Relaxed structures from a DFT study of EtSH adsorbed on chlorinated α-Al2O3(0001), with 5.1 terminal Cl and 5.1 bridging OH per nm²

They can include metastable forms and reference structures, such as a clean host or a free molecule. Learned potentials proposed many of the starting structures, and made any amorphous part.

A slab (Al56C2Cl14H20O84S), relaxed in r2SCAN+rVV10 with the first 49 atoms held:
177
Lattice="12.5758 0 0 -6.2879 10.891 0 0 0 33" pbc="T T F"
Cl 7.958 1.451 5
Cl 3.473 2.996 5
Cl -1.035 4.543 5
Cl 7.07 6.114 5
Cl 2.557 7.667 5
Cl -1.926 9.218 5
Cl 6.163 10.778 5.001
H 1.761 1.189 6.833
H 9.84 2.751 6.829
H 5.354 4.301 6.833
H 0.86 5.86 6.831
H -3.632 7.416 6.831
H 4.453 8.972 6.831
H -0.038 10.528 6.832
Al 7.937 1.525 7.087
Al 3.446 3.079 7.087
Al -1.046 4.635 7.087
Al 7.04 6.192 7.087
Al 2.547 7.748 7.087
Al -1.944 9.303 7.087
Al 6.141 10.86 7.087
O 1.212 1.088 7.631
O 9.296 2.645 7.631
O 4.805 4.2 7.631
O 0.312 5.756 7.629
O -4.177 7.312 7.631
O 3.905 8.868 7.629
O -0.585 10.424 7.63
O 10.987 0.624 7.8
O 3.785 1.535 7.829
O 6.496 2.179 7.801
O -0.706 3.09 7.828
O 2.005 3.735 7.8
O 7.378 4.646 7.828
O -2.487 5.291 7.801
O 2.886 6.202 7.827
O 5.598 6.847 7.8
O -1.605 7.758 7.828
O 1.106 8.403 7.801
O 6.479 9.314 7.828
O -3.385 9.959 7.801
O 1.988 10.87 7.827
Al 5.338 1.126 8.641
Al 0.847 2.682 8.64
Al 8.931 4.238 8.641
Al 4.44 5.794 8.639
Al -0.051 7.349 8.64
Al -4.543 8.906 8.641
Al 3.542 10.462 8.64
Al 2.734 0.52 8.988
Al 10.82 2.075 8.988
Al 6.329 3.631 8.987
Al 1.836 5.187 8.984
Al -2.657 6.744 8.984
Al 5.429 8.302 8.987
Al 0.938 9.856 8.985
O 4.309 0.077 9.878
O 6.748 0.545 9.913
O 9.614 0.965 9.928
O -0.185 1.634 9.886
O 2.253 2.101 9.912
O 5.121 2.52 9.92
O 7.903 3.187 9.884
O 10.338 3.656 9.914
O 0.626 4.074 9.924
O 3.41 4.745 9.877
O 5.848 5.215 9.911
O 8.711 5.632 9.921
O -1.084 6.301 9.877
O 1.356 6.767 9.905
O 4.219 7.188 9.92
O 7 7.861 9.881
O -3.137 8.326 9.91
O -0.273 8.743 9.919
O 2.513 9.416 9.876
O 4.954 9.887 9.921
O -4.765 10.299 9.928
Al 8.074 1.554 10.744
Al 3.58 3.113 10.732
Al -0.913 4.671 10.733
Al 7.174 6.228 10.731
Al 2.678 7.785 10.726
Al -1.811 9.337 10.733
Al 12.565 0.007 10.755
Al 5.413 1.027 11.243
Al 0.911 2.588 11.249
Al 9.001 4.133 11.247
Al 4.509 5.699 11.242
Al 0.016 7.251 11.238
Al -4.48 8.813 11.245
Al 3.616 10.369 11.25
O 3.875 1.625 12.046
O 1.34 8.261 12.049
O 8.363 0.074 12.058
O 11.222 0.491 12.103
O 1.085 0.954 12.106
O 6.736 2.044 12.071
O 9.178 2.508 12.127
O -0.632 3.175 12.066
O 2.242 3.602 12.069
O 4.684 4.066 12.096
O 7.461 4.735 12.053
O -2.255 5.154 12.065
O 0.185 5.623 12.094
O 2.969 6.286 12.056
O 5.833 6.715 12.068
O 8.27 7.182 12.097
O -1.524 7.849 12.052
O 3.789 8.735 12.095
O 6.563 9.412 12.08
O -3.149 9.823 12.067
O -0.706 10.287 12.102
Al 2.663 0.51 12.985
Al 10.748 2.066 13.047
Al 6.254 3.625 12.993
Al 1.756 5.181 13.008
Al -2.733 6.739 12.99
Al 5.352 8.302 13.01
Al 0.87 9.841 13
Al 8.142 1.46 13.348
Al 3.66 3.022 13.326
Al -0.858 4.578 13.324
Al 7.233 6.135 13.324
Al 2.747 7.682 13.314
Al -1.737 9.242 13.332
Al -6.232 10.823 13.374
O 2.505 1.954 14.149
O 0.687 4.174 14.136
O 8.785 5.729 14.139
O 4.294 7.278 14.148
O 6.979 0.411 14.184
O 9.683 1.042 14.203
O 5.207 2.606 14.152
O -2.008 3.535 14.204
O 6.081 5.08 14.172
O 1.591 6.642 14.18
O -2.899 8.192 14.177
O -0.192 8.824 14.157
O 5.191 9.759 14.224
O -4.671 10.387 14.17
O -1.222 6.172 14.333
O 2.358 9.285 14.255
O -2.102 10.831 14.349
O -0.27 1.522 14.423
O 7.774 3.058 14.369
O 3.288 4.597 14.371
O 6.869 7.72 14.359
Al 5.538 1.061 14.893
Al 1.099 2.657 14.873
Al 9.118 4.196 14.892
Al 4.636 5.733 14.888
Al 0.143 7.278 14.893
Al -4.342 8.832 14.887
Al 3.717 10.369 14.912
H -1.76 6.072 15.138
H 1.876 9.161 15.093
H -2.661 10.729 15.138
H 7.206 2.963 15.153
H 2.804 4.398 15.206
H 6.335 7.591 15.164
H -0.787 1.448 15.301
Cl 1.741 3.18 16.843
Cl 3.293 9.864 16.93
Cl 5.511 1.143 16.985
Cl 9.077 4.399 16.979
Cl 4.739 5.874 16.975
Cl 0.03 7.266 16.984
Cl -4.341 8.877 16.986
S 11.154 1.67 17.289
H -0.794 2.854 17.419
H 0.748 0.667 17.646
C -0.187 0.678 18.204
H 5.689 10.56 18.19
C 0.013 1.187 19.616
H 0.42 2.199 19.614
H 0.721 0.541 20.14
H 11.65 1.193 20.17

A slab (Al56C2Cl14H20O84S), relaxed in r2SCAN+rVV10 with the first 49 atoms held:
177
Lattice="12.5758 0 0 -6.2879 10.891 0 0 0 33" pbc="T T F"
Cl 7.958 1.451 5
Cl 3.473 2.996 5
Cl -1.035 4.543 5
Cl 7.07 6.114 5
Cl 2.557 7.667 5
Cl -1.926 9.218 5
Cl 6.163 10.778 5.001
H 1.761 1.189 6.833
H 9.84 2.751 6.829
H 5.354 4.301 6.833
H 0.86 5.86 6.831
H -3.632 7.416 6.831
H 4.453 8.972 6.831
H -0.038 10.528 6.832
Al 7.937 1.525 7.087
Al 3.446 3.079 7.087
Al -1.046 4.635 7.087
Al 7.04 6.192 7.087
Al 2.547 7.748 7.087
Al -1.944 9.303 7.087
Al 6.141 10.86 7.087
O 1.212 1.088 7.631
O 9.296 2.645 7.631
O 4.805 4.2 7.631
O 0.312 5.756 7.629
O -4.177 7.312 7.631
O 3.905 8.868 7.629
O -0.585 10.424 7.63
O 10.987 0.624 7.8
O 3.785 1.535 7.829
O 6.496 2.179 7.801
O -0.706 3.09 7.828
O 2.005 3.735 7.8
O 7.378 4.646 7.828
O -2.487 5.291 7.801
O 2.886 6.202 7.827
O 5.598 6.847 7.8
O -1.605 7.758 7.828
O 1.106 8.403 7.801
O 6.479 9.314 7.828
O -3.385 9.959 7.801
O 1.988 10.87 7.827
Al 5.338 1.126 8.641
Al 0.847 2.682 8.64
Al 8.931 4.238 8.641
Al 4.44 5.794 8.639
Al -0.051 7.349 8.64
Al -4.543 8.906 8.641
Al 3.542 10.462 8.64
Al 2.733 0.521 8.985
Al 10.819 2.079 8.987
Al 6.327 3.632 8.985
Al 1.836 5.187 8.986
Al -2.654 6.743 8.989
Al 5.431 8.299 8.986
Al 0.938 9.855 8.984
O 4.306 0.078 9.877
O 6.745 0.544 9.905
O 9.608 0.965 9.921
O -0.187 1.638 9.881
O 2.252 2.103 9.91
O 5.117 2.52 9.919
O 7.902 3.193 9.877
O 10.343 3.663 9.921
O 0.625 4.076 9.927
O 3.411 4.745 9.877
O 5.85 5.213 9.913
O 8.715 5.633 9.929
O -1.084 6.301 9.886
O 1.355 6.769 9.911
O 4.222 7.188 9.919
O 7.005 7.854 9.884
O -3.136 8.324 9.914
O -0.273 8.741 9.924
O 2.511 9.413 9.877
O 4.95 9.883 9.91
O -4.763 10.3 9.921
Al 12.563 0.005 10.731
Al 8.068 1.562 10.726
Al 3.579 3.114 10.733
Al 7.176 6.222 10.744
Al 2.681 7.781 10.731
Al -1.811 9.338 10.733
Al -0.909 4.675 10.754
Al 5.406 1.027 11.239
Al 0.91 2.59 11.244
Al 4.515 5.695 11.242
Al 0.013 7.256 11.249
Al -4.473 8.801 11.247
Al 3.611 10.366 11.243
Al 9.006 4.146 11.251
O 6.73 2.038 12.05
O 2.977 6.292 12.045
O 8.358 0.063 12.056
O 11.223 0.492 12.068
O 1.084 0.959 12.097
O 3.866 1.626 12.052
O 9.179 2.511 12.095
O -0.623 3.188 12.079
O 2.241 3.599 12.066
O 4.684 4.064 12.102
O 7.465 4.742 12.059
O -2.252 5.159 12.104
O 0.187 5.622 12.104
O 5.838 6.711 12.07
O 8.28 7.176 12.127
O -1.53 7.843 12.067
O 1.343 8.269 12.069
O 3.785 8.733 12.095
O 6.563 9.403 12.053
O -3.153 9.822 12.066
O -0.713 10.291 12.095
Al 2.656 0.516 12.991
Al 10.742 2.078 13.009
Al 6.26 3.617 13
Al 1.765 5.178 12.984
Al -2.725 6.734 13.048
Al 5.356 8.293 12.992
Al 0.858 9.848 13.009
Al 8.137 1.459 13.315
Al 3.652 3.018 13.333
Al 7.244 6.128 13.348
Al 2.761 7.69 13.325
Al -1.757 9.246 13.324
Al 6.334 10.803 13.324
Al -0.842 4.599 13.373
O 9.684 1.055 14.149
O 1.606 6.621 14.148
O -0.212 8.841 14.136
O -4.69 10.397 14.139
O 6.981 0.418 14.181
O 2.491 1.969 14.177
O 5.197 2.601 14.157
O -1.995 3.536 14.222
O 0.718 4.164 14.168
O 6.081 5.079 14.184
O 8.785 5.709 14.204
O 4.308 7.273 14.151
O -2.906 8.203 14.205
O 5.182 9.747 14.171
O 7.748 3.062 14.258
O 3.287 4.609 14.349
O -2.12 10.84 14.334
O -0.317 1.497 14.359
O -1.168 6.189 14.422
O 6.876 7.725 14.369
O 2.39 9.264 14.37
Al 5.532 1.055 14.893
Al 1.047 2.611 14.887
Al 9.108 4.146 14.912
Al 4.639 5.729 14.893
Al 0.201 7.325 14.874
Al -4.358 8.864 14.892
Al 3.738 10.4 14.888
H 7.265 2.937 15.095
H 2.728 4.506 15.138
H -2.659 10.739 15.139
H 11.724 1.369 15.163
H 6.309 7.63 15.154
H 1.907 9.065 15.206
H -1.684 6.115 15.3
Cl 0.851 7.85 16.841
Cl 8.698 3.642 16.933
Cl 5.42 1.046 16.984
Cl 1.044 2.665 16.986
Cl 4.613 5.813 16.985
Cl -4.405 9.073 16.978
Cl 3.841 10.539 16.975
S -2.32 6.351 17.289
H -1.701 7.541 17.407
H -0.154 5.348 17.672
H -1.506 4.374 18.249
C -1.088 5.38 18.231
C -0.884 5.931 19.628
H -0.471 6.94 19.597
H -0.179 5.296 20.169
H -1.822 5.958 20.182

A slab (Al56C2Cl14H20O84S), relaxed in r2SCAN+rVV10 with the first 49 atoms held:
177
Lattice="12.5758 0 0 -6.2879 10.891 0 0 0 33" pbc="T T F"
Cl 7.958 1.451 5
Cl 3.473 2.996 5
Cl -1.035 4.543 5
Cl 7.07 6.114 5
Cl 2.557 7.667 5
Cl -1.926 9.218 5
Cl 6.163 10.778 5.001
H 1.761 1.189 6.833
H 9.84 2.751 6.829
H 5.354 4.301 6.833
H 0.86 5.86 6.831
H -3.632 7.416 6.831
H 4.453 8.972 6.831
H -0.038 10.528 6.832
Al 7.937 1.525 7.087
Al 3.446 3.079 7.087
Al -1.046 4.635 7.087
Al 7.04 6.192 7.087
Al 2.547 7.748 7.087
Al -1.944 9.303 7.087
Al 6.141 10.86 7.087
O 1.212 1.088 7.631
O 9.296 2.645 7.631
O 4.805 4.2 7.631
O 0.312 5.756 7.629
O -4.177 7.312 7.631
O 3.905 8.868 7.629
O -0.585 10.424 7.63
O 10.987 0.624 7.8
O 3.785 1.535 7.829
O 6.496 2.179 7.801
O -0.706 3.09 7.828
O 2.005 3.735 7.8
O 7.378 4.646 7.828
O -2.487 5.291 7.801
O 2.886 6.202 7.827
O 5.598 6.847 7.8
O -1.605 7.758 7.828
O 1.106 8.403 7.801
O 6.479 9.314 7.828
O -3.385 9.959 7.801
O 1.988 10.87 7.827
Al 5.338 1.126 8.641
Al 0.847 2.682 8.64
Al 8.931 4.238 8.641
Al 4.44 5.794 8.639
Al -0.051 7.349 8.64
Al -4.543 8.906 8.641
Al 3.542 10.462 8.64
Al 2.736 0.52 8.987
Al 10.818 2.077 8.984
Al 6.327 3.631 8.986
Al 1.836 5.189 8.988
Al -2.654 6.744 8.985
Al 5.428 8.3 8.985
Al 0.938 9.855 8.986
O 4.308 0.076 9.882
O 6.745 0.546 9.911
O 9.609 0.966 9.922
O -0.185 1.637 9.88
O 2.255 2.103 9.914
O 5.118 2.52 9.922
O 7.9 3.191 9.88
O 10.341 3.658 9.913
O 0.627 4.075 9.925
O 3.408 4.746 9.882
O 5.848 5.213 9.913
O 8.711 5.632 9.924
O -1.081 6.301 9.879
O 1.358 6.769 9.915
O 4.218 7.184 9.924
O 7.001 7.857 9.879
O -3.138 8.326 9.909
O -0.269 8.744 9.922
O 2.51 9.414 9.879
O 4.949 9.882 9.908
O -4.763 10.301 9.921
Al 12.56 0.005 10.729
Al 8.07 1.558 10.733
Al 3.58 3.114 10.735
Al -0.91 4.673 10.737
Al 7.171 6.226 10.735
Al 2.681 7.785 10.743
Al -1.807 9.334 10.738
Al 5.41 1.02 11.247
Al 0.916 2.59 11.246
Al 9.001 4.142 11.241
Al 4.504 5.699 11.245
Al -4.471 8.809 11.241
Al 3.606 10.366 11.244
Al 0.021 7.255 11.253
O -1.533 7.854 12.036
O 6.566 9.404 12.049
O 8.353 0.068 12.056
O 11.223 0.491 12.064
O 1.088 0.957 12.1
O 3.87 1.625 12.056
O 6.73 2.044 12.066
O 9.172 2.518 12.103
O -0.62 3.184 12.072
O 2.238 3.602 12.079
O 4.681 4.068 12.103
O 7.465 4.738 12.062
O -2.252 5.154 12.068
O 0.197 5.619 12.103
O 2.97 6.292 12.075
O 5.835 6.71 12.069
O 8.275 7.178 12.106
O 1.344 8.261 12.079
O 3.784 8.728 12.087
O -3.151 9.824 12.069
O -0.705 10.287 12.113
Al 2.662 0.51 12.993
Al 10.742 2.075 13.005
Al 6.252 3.625 12.995
Al 1.76 5.191 13.02
Al -2.716 6.743 12.993
Al 5.348 8.294 12.982
Al 0.867 9.829 13.043
Al 8.13 1.456 13.322
Al 3.648 3.019 13.33
Al -0.839 4.599 13.339
Al 7.244 6.136 13.335
Al -1.737 9.233 13.334
Al -6.234 10.799 13.321
Al 2.745 7.697 13.352
O 9.681 1.067 14.14
O 6.977 0.416 14.193
O 2.494 1.966 14.179
O 5.199 2.608 14.154
O -1.991 3.545 14.204
O 0.703 4.165 14.185
O 6.089 5.082 14.186
O 8.799 5.726 14.169
O 1.596 6.636 14.223
O 4.309 7.277 14.157
O -2.91 8.196 14.183
O -0.214 8.791 14.153
O 5.188 9.742 14.158
O -4.686 10.394 14.156
O 7.762 3.055 14.336
O -1.198 6.23 14.293
O 2.406 9.301 14.326
O -0.322 1.488 14.355
O 3.285 4.607 14.356
O 6.875 7.725 14.358
O -2.112 10.834 14.352
Al 5.531 1.062 14.896
Al 1.042 2.598 14.879
Al 9.115 4.166 14.873
Al 4.641 5.731 14.889
Al -4.351 8.849 14.883
Al 3.751 10.413 14.869
H 7.215 2.949 15.134
H -1.779 6.105 15.058
Al 0.216 7.325 15.06
H 6.298 7.636 15.136
H -2.666 10.736 15.146
H 11.746 1.326 15.174
H 2.75 4.489 15.159
H 1.911 9.112 15.196
H -0.973 4.791 16.844
Cl 1.09 8.533 16.763
Cl 4.036 10.701 16.931
Cl 5.465 1.168 16.988
Cl 1.047 2.581 16.98
Cl 8.996 4.158 16.981
Cl 4.608 5.791 16.985
Cl -4.335 8.926 16.985
S -0.203 5.869 17.11
H -2.379 6.809 17.581
C -1.442 6.759 18.136
H -1.04 7.767 18.229
H -1.976 5.061 19.368
C -1.615 6.084 19.48
H -0.676 6.063 20.033
H -2.35 6.64 20.064
